Simulation summary

We ran PBEsol on HSE06 geometries on Fe at an interstitial site (Fe_i) in diamond-cubic germanium (Fd-3m, #227) (at the measured lattice, charge +1, spin 3/2, about C3v symmetry, nucleus: Ge with 4 Ge at 2.43 to 2.44 Å, 4.99 Å from the atom with the most spin) (remark: the isotropic part lacks core polarization) and found that its ⁷³Ge Fermi contact hyperfine interaction is -0.89 MHz and its b(⁷³Ge) (hyperfine tensor with A∥ = a + 2b) is -0.68 MHz.